Computed values

Within r2SCAN, the Ti-Co-Ga compound TiCo₃Ga₂ [P4/mmm, tetragonal] is found to have a ⟨V_Bader⟩(Ti) of 9.1 Å3, a ⟨V_Bader⟩(Co) of 13.3 Å3 and a ⟨V_Bader⟩(Ga) of 12.2 Å3.